According to HSE06 on r2SCAN+rVV10 geometries, a Pca2_1 HfO₂ (001) slab in vacuum (3 cation layers) (polar axis [001], adsorbed species: OH⁻ (positive face) and H⁺ (negative face), 1 each per 26 Å²) (remark: not checked against measurements; the bare film is only metastable; sensitive to the arrangement of H) has an IE shift vs. bare film (from bulk Ev, avg. of both faces) of -0.58 eV.
According to rev-vdW-DF2, the band of the C-C stretch of CH bonded to two C (mixed with the bend of CH bonded to two C; the 3rd highest in wavenumber of 4 such; one mode per cell) at the reacting site after the step O-H* + SiPh(OMe)3 → O-SiPh(OMe)2* + MeOH on hydroxylated (101) face of α-cristobalite SiO₂ with 4.9 OH nm⁻² present as single silanols (1.6 nm² surface cell) (remark: not checked against measurements; the product may have lower forms) has a surface-normal component of the infrared intensity per cell of 1.1 km/mol.
According to r2SCAN-D4/SMD//B3LYP-D4, the Si–N bond-breaking step in the wet etching of SiCN (modeled by the Si(CH₃)₃-NHSiH₃ cluster) by aqueous HF with HCl (3 additional explicit water molecules, 1 M preassociated etchant, direct pathway without adduct formation) (remark: this method missed its lab check; the change with temperature is unreliable; ωB97M-V's Si-N barriers are far below those from measured etch rates) has a common logarithm of the transition-state theory (TST) rate per bond per second with 1 molar pre-associated etchant at 80 °C of 7.0.
According to DD-r2SCAN, the vacancy–Mg complex (V_{In}–Mg_{In}) in bixbyite indium sesquioxide (Ia-3, #206) (on In bonded to 6 O at 2.18 Å on average and In bonded to 6 O at 2.19 Å on average, magnetization 3 μB per cell at charge +1 and 2 μB per cell at charge 0) (remark: the same atoms are lower as another defect; the host also self-traps holes; such values missed their lab check) has a vertical transition energy for radiative hole capture, initial charge state 0 of 0.35 eV and an E_opt (vertical), hole photoionization to the valence band from charge +1 of 2.47 eV.
At the DD-r2SCAN level, W incorporated on the Al sublattice (W_{Al}) in sapphire (aluminium oxide) (total magnetic moment 3 μB for q = 0 and 2 μB for q = -1) (remark: a lower state was found) shows a (−/0) defect level above the top of the valence band of 8.35 eV and a (−/0) defect level below the bottom of the conduction band of 1.80 eV.
At the r2SCAN level, C on Si's site next to Sc on Si's site in 4H-SiC (P63mc) (4H polytype, charge -1, C1 symmetry, local vibrational mode: the 5th highest of 5, mostly of atoms other than the defect's C, in a phonon gap) shows a kinetic-energy fraction of the mode carried by the higher-contributing of 2 C atoms 1.71 Å from the defect's C of 0.36, a fraction of the mode's kinetic energy on a C atom 1.71 Å from the defect C (smaller fraction of 2 such atoms) of 0.28 and a fractional contribution of the defect's carbon atom to the kinetic energy of the mode of 0.07.
According to r2SCAN-D4/SMD//B3LYP-D4, Si-O bond breaking by NH₃(aq) in SiO₂ modeled as a Si(OSiH₃)₃-OH cluster (explicit solvation by 3 further H2O, 1 mol dm⁻³ etchant, by an associative mechanism) (remark: this method missed its lab check; the change with temperature is unreliable) has a log₁₀(k_TST/s⁻¹) per bond (80 °C, [etchant] = 1 M) of -7.1.
According to HSE06, a Si dangling bond (backed by three C) with added O near the interface of SiO2 on the polar faces of 4H-SiC (model 3) (0.7 Å into the 4H-SiC from interface 1, the Si face, (0001), of 4H-SiC against SiO2) (remark: one site in one model; a lower structure may be missing; this method missed its lab check) has a (0/-1) charge transition level above the VBM of 4H-SiC of 0.82 eV.
According to harmonic transition-state theory on rev-vdW-DF2, the reaction Ir(acac)3* → Ir(CH₃C(O)CC(CH₃)O)(acac)2* + H* on Ir(111) predosed with 3.1 C₂H₅ per nm² (1.61 nm² cell, acac: acetylacetonate) (remark: this method missed its lab check on clean surfaces' barriers; the barrier may be too high, as the path starts above the reactants' lowest state; may be too fast, as any rise to the separated fragments isn't counted) has a log10(kf/s⁻¹) at 200 °C of 6.1, a log10(kf/s⁻¹) at 300 °C of 7.2 and a log10(kf/s⁻¹) at 400 °C of 8.0.
According to HSE06, Te on Si's site next to Zn on Si's site in diamond cubic Si (Fd-3m) (charge +1, spin 1/2, about Cs symmetry, nucleus: Si with 4 Si at 2.36 to 2.37 Å, 3.8 Å from the atom with the most spin, mean of 2 alike) (remark: probably depends on the cell's size; the isotropic part lacks core polarization) has an isotropic hyperfine constant a(²⁹Si) of -7.40 MHz and a silicon-29 dipolar hyperfine coupling constant (A∥ − A_iso)/2 of -4.33 MHz.
At the DD-r2SCAN level, the H–Al complex (Hᵢ–Al_{Si}) in sinoite (disilicon dinitride oxide) (minimum-energy configuration at every charge state) (remark: the pair may not be bound; not checked against measurements) shows a lowest principal elastic dipole moment at charge -2 and EF = Ev (positive sign: defect expands the lattice) of 3.9 eV, an intermediate principal double-force moment of the defect (elastic dipole, positive = expansive), charge -2, Fermi level at the top of the valence band of 16.0 eV and a P_max(q = -2, EF = E_VBM), largest eigenvalue of the elastic dipole tensor (positive = expansion) of 18.0 eV.
At the PBEsol level, the band of the C-C stretch of CH bonded to two C and Ru (mixed with the skeletal bend at Ru bonded to two C and 9 Ru; bend of CH bonded to two C and Ru; the 3rd highest in wavenumber of 4 such; one mode per cell) at the reacting site after the step C5H5* → C5H4* + H* (earlier: Cp is adsorbed alone) on bare Ru(0001) (1.0 nm² cell) (remark: the product may have lower forms) shows an average bond length for the stretching mode of 1.467 Å.
According to r2SCAN+rVV10, model 2 of the a-HfO₂/a-SiO₂ interface with a nearby oxygen vacancy (2.6 Å into the amorphous HfO2 from interface 1, total charge 0, reaction: the O vacancy + H2 → 2 H on its cations) (remark: one path at one site in one model; not checked against measurements) has an initial-state energy on the reaction path, measured from the bare neutral site and isolated H₂ of 0.49 eV and an apparent activation energy relative to the separated neutral site and gas-phase H₂ of 1.12 eV.
At the ωB97M-V/SMD//B3LYP-D4 level, the second intermediate in the aqueous cleavage of the Ti-O bond of Ti(OSiH3)2(OH)-OSiH3 (a cluster model of a silicate of Ti) by H2O2 (keeping its O-O bond) (3 further explicit waters, etchant at 1 mol/L, a path on which the metal first binds the new group; at this point: with the bond whole and a new group other than water on the metal) shows a Wiberg bond index of the Ti–O bond to the leaving group of 0.74, an IAO-derived charge of the titanium center of 1.46 e and an IAO charge on the leaving O of -0.92 e.
According to DD-PBE0 on HSE06 geometries, the Y–N complex (Y_{Zr}–N_{O}) in zirconium(IV) silicate (I4₁/amd, #141) (charge 0, spin 1, about Cs symmetry, nucleus: Y with 7 O at 2.20 to 2.38 Å and 1 N at 2.69 Å, part of the defect, 2.69 Å from the atom with the most spin) (remark: the isotropic part lacks core polarization) has an isotropic HFCC of ⁸⁹Y of 0.58 MHz and an anisotropic ⁸⁹Y hyperfine parameter b (A∥ = a + 2b) of -1.18 MHz.
According to RPBE//r2SCAN+rVV10, the reaction SiH(NMe2)3 → SiH(NMe2)2* + NMe2* (dissociative adsorption) on bare amorphous InGaZnO4 (1.16 nm² cell) (remark: r2SCAN+rVV10 missed its lab check on barriers; a higher saddle may lie on the way; one patch of a glass that a learned potential made) has an intrinsic activation energy (adsorbed state to transition state) of 1.16 eV, a relative energy of the TS (separated reactants = 0) of 0.71 eV and an activation barrier for the reverse reaction of 0.42 eV.
According to harmonic transition-state theory on r2SCAN+rVV10//rev-vdW-DF2, the reaction Rh(CH2CHCH2)3* → Rh(CH2CHCH2)2* + CH2CHCH2* on Rh(111) precovered with 7.6 CO per nm² (1.57 nm² cell) (remark: the same calculation in rev-vdW-DF2 missed its lab check on clean surfaces' barriers; an adsorbed state may be short-lived; the path may rise further; only an estimate, as no saddle converged; the slab's lower magnetic state isn't used; may be too fast, as any rise to the separated fragments isn't counted) has a log10(kf/s⁻¹) at 200 °C of 9.6, a log10(kf/s⁻¹) at 300 °C of 10.1 and a log10(kf/s⁻¹) at 400 °C of 10.5.
At the r2SCAN with HSE06 band edges level, Pd on Hf's site in HfZrO4 (P21) (an ordered alloy) (remark: less sure for a partly filled d or f shell; the host's gap may be too narrow) shows a (3−/2−) defect level above the top of the valence band of 3.83 eV, a (3−/2−) defect level below the bottom of the conduction band of 1.87 eV, a (4−/3−) defect level above the top of the valence band of 4.16 eV and a (4−/3−) defect level below the bottom of the conduction band of 1.55 eV.
At the HSE06 ΔSCF level, a Si atom (bonded to 1 F at 1.68 Å, 1 O at 1.69 Å, 2 Si at 2.47 to 2.61 Å and 1 Ge at 2.47 Å; bonded to the added F; 0.1 Å into the amorphous SiO2 from the Si0.75Ge0.25/SiO2 interface at the channel's upper face) at an O vacancy with added F (charge -1; 0.6 Å into the amorphous SiO2 from the Si0.75Ge0.25/SiO2 interface at the channel's upper face) in a stack of HfO2/SiO2 on Si0.75Ge0.25(001) strained to Si (remark: atoms' shifts narrowly missed their lab check; one small model of the interface; the alloy is an ordered stand-in; the frozen core made Si's shifts 12% too large in test molecules; includes this model's interface dipole) shows a Si 2p binding energy shift referenced to the average in the interior of defect-free Si₀.₇₅Ge₀.₂₅ of 1.34 eV.
At the HSE06 on r2SCAN geometries level, an O atom (of a hydroxyl; neighbours Zn at 2.09 Å (which has 4 O), In at 2.19 Å (6 O), In at 2.36 Å (6 O); H at 0.987 Å; 0.99 Å from the defect) at interstitial H (charge -1; as a hydroxyl; nearest metals Zn at 2.5 Å, Ga at 2.7 Å, In at 2.7 Å, Zn at 2.7 Å and In at 2.9 Å) in amorphous 3:1:1 indium-gallium-zinc oxide (remark: such values missed their lab check; a learned potential made the glass; it may ionize in a larger cell; metals trap two of the electrons, and in HSE06 such forms are almost never as stable as charge +1) shows a nuclear quadrupole coupling constant C_Q of ¹⁷O of -5.97 MHz and an asymmetry ηQ of the quadrupole coupling tensor of 0.62.
At the HISS level, Ir incorporated on the Zr sublattice (Ir_{Zr}) in baddeleyite (zirconium oxide) (total magnetic moment 1 μB for q = 0 and 0 μB for q = -1) (remark: this method missed its lab check) shows a (−/0) defect level above the top of the valence band of 3.10 eV and a (−/0) defect level below the bottom of the conduction band of 3.03 eV.
According to HSE06, a Ge dangling bond (backed by three Si) with added Cl near the interface of SiO2 on relaxed Si0.75Ge0.25(001) (0.6 Å into the Si0.75Ge0.25 from interface 2) (remark: one site in one model; shallow levels aren't counted; a lower structure may be missing) has a defect charge q stable over the whole Si₀.₇₅Ge₀.₂₅ bandgap of 0.00 e.
At the LAK on r2SCAN geometries level, GaSb (F-43m) with Mg on 3.12% of the Ga sites (5.5×10²⁰ cm⁻³) (periodic array of neutral dopants, at the undoped r2SCAN+rVV10 lattice, no spin-orbit coupling) (remark: not checked against measurements) shows an Ec(L) − E_CBM in the undoped host of 0.126 eV, a dopant-induced change in the L-valley offset from the conduction band edge of -0.015 eV, an energy separation of the Δ valley at 0.81 ΓX from the conduction band edge in the undoped material of 0.455 eV and a shift in CB valley position relative to EC after doping, at 0.81 of the distance from the zone center to X of -0.020 eV.
At the RPBE on r2SCAN geometries level, vacancy-mediated Sc diffusion in ruthenium monosilicide (Pm-3m, #221) (substitutional on the Si site, paired with V_Si) (remark: not checked against measurements) shows a solute–vacancy binding energy (positive = attractive) of 0.03 eV.
According to r2SCAN+rVV10, an isolated V adatom on θ-TaN (0001) whose next N sites are all taken by NH (remark: this method missed its lab check on metal adatoms; the program warned about an electronic state; the slab's magnetism may be an artefact; an idealized termination) has a ΔE_ads from the free atom (negative = exothermic) of -4.222 eV.
At the r2SCAN+rVV10 level, the band of the antisymmetric C-H stretch of CH3 bonded to N (the highest in wavenumber of 3 such; one mode per cell) at the reacting site after the step Hf(NMe2)4 → Hf(NMe2)3* + NMe2* on bare (10-10) facet of AlN (0.9 nm² surface cell) (remark: the product may have lower forms) shows an average bond length for the stretching mode of 1.092 Å and an axial component of the bond's Cartesian interatomic force constant of 30.0 eV/Å².
According to HSE06, polar orthorhombic (Pca21) HfO₂ with Y on 3.12% of the cation sites and H on 1.56% of the anion sites (σ = 0, Hf₃₁YO₆₃H SQS (one configuration), monodomain, direction 1 = longest axis, direction 3 = +P defined from the fluorite structure) (remark: not checked against measurements) has an elastic modulus C44 of 97 GPa, an elastic modulus C55 of 89 GPa and an elastic modulus C66 of 131 GPa.
According to HSE06, Si incorporated on the B sublattice (Si_{B}) in h-boron nitride (at the measured lattice, charge 0, spin 1/2, about C3v symmetry, nucleus: N with 2 B at 1.43 Å and 1 Si at 1.69 Å, 1.69 Å from the atom with the most spin, mean of 3 alike) has a l = 1 component of the spin population in the atom's PAW sphere of 0.040 electrons.
According to LDA on r2SCAN+rVV10 geometries, a wurtzite-type Al₀.₆₇Sc₀.₃₃N(0001) capacitor with Ti-terminated TiN(111) electrodes at zero bias (8 cation planes thick, ordered alloy with zigzag chains of the rarer cation, rock-salt TiN strained to fit the film, abrupt single-domain model, with 1 N removed and 1 O added for each outermost cation at its top interface, polarized toward the top interface) (remark: not checked against measurements; the electrode is strained by up to 5.6%; a band edge is near the Fermi level in r2SCAN+rVV10, so carriers may spill into the film) has a change in the top electron barrier on going from the stoichiometric to the off-stoichiometric interface of -1.54 eV.
According to r2SCAN on r2SCAN+rVV10 geometries, the adsorbed product of the step TiCl4 → TiCl3* + Cl* on bare, unpassivated (100) MgO (0.71 nm⁻² coverage) (remark: the product may have lower forms) has a vacuum level (VL) shift due to the adsorbate, referenced to the adsorbate-free surface of 1.92 eV.
At the r2SCAN+rVV10 level, wurtzite ZnS with Ca on 4.17% of the cation sites (stress-free, one quasi-random Zn46Ca2S48 cell, uniform polarization reversal through the layered hexagonal structure) shows a VTS per cation of 39.64 Å3, a ratio of lattice constants c/a at the transition state of 1.469 and a calculated VBM–CBM gap (at the transition state) of 1.94 eV.
According to harmonic transition-state theory on optB88-vdW//rev-vdW-DF2, the reaction MoO2(acac)2* → MoO2(acac)* + acac* on Mo(110) precovered with 1.1 acac per nm² (1.75 nm² cell, acac: acetylacetonate) (remark: the same calculation in rev-vdW-DF2 missed its lab check on clean surfaces' barriers; the barrier may be far too high, as the path may not begin at the reactant's lowest pose; the search may have missed a lower arrangement of the layer; may be too fast, as any rise to the separated fragments isn't counted) has a log10 γ (reaction probability per gas-phase collision with the surface, no blocking by the layer, 300 °C) of 0.0.